Simulation summary

Within transition-state theory on r²SCAN+rVV10, the reaction Hf(NEtMe)4 → C12H31HfN4* + H* (by C-H scission; Hf(NEtMe)4 = tetrakis(ethylmethylamido)hafnium) on clean Cu(111) surface (in-plane cell area 1.48 nm², pressure of the gas 10 Pa) (remark: this method missed its lab check on sticking probabilities; with estimated vibrations) is found to have a Arrhenius activation energy of the reaction from the adsorbed state (250 °C) of 0.46 eV, a log10 of the prefactor of the reaction from the adsorbed state in s⁻¹ (250 °C) of 13.6, a log10 of the rate constant of the reaction from the adsorbed state in s⁻¹ (250 °C) of 9.2, a log10 of the reverse rate constant in s⁻¹ (250 °C) of 10.0 and a log10 of the reaction probability per collision (250 °C) of 0.0.
The reaction C4H10O3P* + H2O → BuPO3H2 + OH* at a full inhibitor layer of butylphosphonic acid (bound by BuPO3H2 + OH* → PC4H10O3* + H2O; 3.4 per nm²) on non-crystalline SiO2 with 4.1 surface OH groups per square nanometer (in-plane cell area 1.45 nm², pressure of the gas 10 Pa) was studied in transition-state theory on ωB97M-V//r²SCAN+rVV10 (remark: r2SCAN+rVV10 missed its lab check on layers' densities and losses; one patch of a glass that a learned potential made; the saddle covers only part of the step; the slab has a lower form; the top comes before the co-reactant splits), where its Arrhenius activation energy of the reaction from the adsorbed state (250 °C) equals 1.37 eV, its log10 of the rate constant of the reaction from the adsorbed state in s⁻¹ (250 °C) equals -0.4, its log10 of the reverse rate constant in s⁻¹ (250 °C) equals 3.6 and its log10 of the reaction probability per collision (250 °C) equals -9.6.
The reaction Ru(tmm)(CO)3 → Ru(tmm)(CO)2* + CO* (Ru(tmm)(CO)3 = tricarbonyl(trimethylenemethane)ruthenium) at a full inhibitor layer of HCOOH (bound by HCOOH → CHO2* + ½ H2; 7.6 per nm²), less one molecule per cell, on clean Ru(0001) surface (in-plane cell area 1.57 nm², pressure of the gas 10 Pa) was studied in transition-state theory on optB88-vdW//r²SCAN+rVV10 (remark: not checked against measurements; from a constrained structure, not a true saddle; the inhibitors move aside, over an unknown barrier; the top may be a constrained point on the way into the layer; with estimated vibrations), where its Arrhenius activation energy of the reaction from the adsorbed state (250 °C) equals 0.83 eV, its log10 of the rate constant of the reaction from the adsorbed state in s⁻¹ (250 °C) equals 4.7, its log10 of the reverse rate constant in s⁻¹ (250 °C) equals 9.0 and its log10 of the forward rate per site in s⁻¹, ignoring the reverse reaction (250 °C) equals -1.6.
The reaction [C4H9O3P]H* + HfCl4 → [C4H9O3P]HfCl3* + HCl at a full inhibitor layer of butylphosphonic acid (bound by BuPO3H2 + OH* → PC4H10O3* + H2O; 5.4 per nm²), less one molecule per cell, on amorphous Al2O3 with 7.2 OH per nm² (1.11 nm² cell, gas at 10 Pa) was studied in transition-state theory on ωB97M-V//r²SCAN+rVV10 (remark: not checked against measurements; one patch of a glass that a learned potential made; the reference layer relaxed to a lower form; the slab has a lower form; with estimated vibrations), where its Arrhenius activation energy of the reaction from the adsorbed state (250 °C) equals 0.78 eV, its log10 of the rate constant of the reaction from the adsorbed state in s⁻¹ (250 °C) equals 5.6 and its log10 of the reaction probability per collision (250 °C) equals -2.6.
Within transition-state theory on optB88-vdW//r²SCAN+rVV10, the reaction butanal → C4H7O* + H* (as an enolate) on non-crystalline HfO2 with 6.7 surface OH groups per square nanometer (in-plane cell area 1.19 nm², pressure of the gas 10 Pa) (remark: r2SCAN+rVV10 missed its lab check on sticking probabilities; one patch of a glass that a learned potential made) is found to have a Arrhenius activation energy of the reaction from the adsorbed state (250 °C) of 0.84 eV, a log10 of the rate constant of the reaction from the adsorbed state in s⁻¹ (250 °C) of 4.5, a log10 of the reverse rate constant in s⁻¹ (250 °C) of 7.2 and a log10 of the forward rate per site in s⁻¹, ignoring the reverse reaction (250 °C) of 2.0.
The reaction [C5H9O2]* + Mo(CO)6 → [C5H9O2]Mo(CO)5* + CO at a full inhibitor layer of pivalic acid (bound by tBuCOOH + NH2* → C5H9O2* + NH3; 3.4 per nm²), less one molecule per cell, on a-Si3N4 with 4.3 NH2/nm² and 4.3 NH/nm² (in-plane cell area 1.16 nm², pressure of the gas 10 Pa) was studied in transition-state theory on ωB97M-V//r²SCAN+rVV10 (remark: not checked against measurements; its edge-sharing tetrahedra may be unusually reactive; one patch of a glass that a learned potential made; the slab has a lower form; with estimated vibrations), where its Arrhenius activation energy of the reaction from the adsorbed state (250 °C) equals 1.29 eV, its log10 of the rate constant of the reaction from the adsorbed state in s⁻¹ (250 °C) equals 0.2, its log10 of the reverse rate constant in s⁻¹ (250 °C) equals 8.5 and its log10 of the reaction probability per collision (250 °C) equals -10.9.
Within transition-state theory on r²SCAN+rVV10, the reaction HfCp2Me2 → Hf(C5H5)2Me* + Me* (HfCp2Me2 = bis(cyclopentadienyl)dimethylhafnium) at a full inhibitor layer of 3-hexyne (bound by hexyne → C6H9* + ½ H2; 3.4 per nm²), less one molecule per cell, on clean W(110) surface (in-plane cell area 1.48 nm², pressure of the gas 10 Pa) (remark: not checked against measurements; from a constrained structure, not a true saddle; with estimated vibrations) is found to have a Arrhenius activation energy of the reaction from the adsorbed state (250 °C) of 2.41 eV, a log10 of the prefactor of the reaction from the adsorbed state in s⁻¹ (250 °C) of 10.0, a log10 of the rate constant of the reaction from the adsorbed state in s⁻¹ (250 °C) of -13.2 and a log10 of the forward rate per site in s⁻¹, ignoring the reverse reaction (250 °C) of -20.2.